First-principles data

potassium chloroplatinite (No. 123) / r2SCAN+rVV10 / elastic stiffness C11 37.2 GPa / elastic stiffness C12 7.4 GPa / elastic stiffness C13 10.1 GPa / elastic stiffness C33 28.4 GPa / elastic stiffness C44 10.0 GPa / elastic stiffness C66 7.7 GPa